Q: What does GGA-PBEsol give for ScCoSi (P-62m)?
A: The B0 is 153 GPa.

Q: What does r²SCAN give for RbSc3Te4 (P63/mmc)?
A: The B0 is 44 GPa.

Task: estimate the r²SCAN result for Th3Rh7Be2 (Cmmm).
Answer: B0 157 GPa

Task: estimate the r²SCAN result for Ga4GeSb2Te (I-42m).
Answer: B0 53 GPa

Task: estimate the r²SCAN result for La2SnO5 (Pnma).
Answer: B0 124 GPa

Q: What does r2SCAN+rVV10 give for Ag7Ga5 (C2/m)?
A: The B0 is 96 GPa.

Task: estimate the r2SCAN+rVV10 result for PrGeBi (Cmcm).
Answer: B0 67 GPa

Task: estimate the r²SCAN result for SrCeN2 (R-3m).
Answer: B0 124 GPa

Task: estimate the r²SCAN result for MgCo2(PO4)2 (P21/c).
Answer: B0 87 GPa

Q: What does r²SCAN give for GeSiTe3 (P-31m)?
A: The B0 is 22 GPa.

Q: What does r2SCAN+rVV10 give for Cs2HgPtBr6 (I4/mmm)?
A: The B0 is 19 GPa.

Task: estimate the r2SCAN+rVV10 result for Sc2BiTe (P63/mmc).
Answer: B0 68 GPa

Task: estimate the r²SCAN result for URh2Sn (I4/mmm).
Answer: B0 155 GPa

Q: What does r²SCAN give for molybdenum (Im-3m)?
A: The B0 is 274 GPa.
As measured, it has a bulk modulus of 272.5 GPa (300 K).

Q: What does r²SCAN give for Li18PtTa17O36 (P3m1)?
A: The B0 is 167 GPa.

Task: estimate the r²SCAN result for Mn2RuSi (I-4m2).
Answer: B0 163 GPa

Q: What does r²SCAN give for Ti5ZnGa3 (P63/mcm)?
A: The B0 is 124 GPa.

Task: estimate the r2SCAN+U result for Ca8La8CdCo7Nb8O48 (P1).
Answer: B0 157 GPa

Task: estimate the r²SCAN result for AgMg2InTe4 (I-42m).
Answer: B0 39 GPa

Task: estimate the r2SCAN+U result for Sr16Sc7ZrW8O48 (P1).
Answer: B0 162 GPa

Task: estimate the r2SCAN+rVV10 result for Sc5Se7 (P-1).
Answer: B0 61 GPa

Q: What does r²SCAN give for BiInSeS2 (Pnma)?
A: The B0 is 28 GPa.

Task: estimate the r²SCAN result for LiIrIn2 (Fm-3m).
Answer: B0 118 GPa

Q: What does r²SCAN give for KBaNi4P4 (Cmmm)?
A: The B0 is 67 GPa.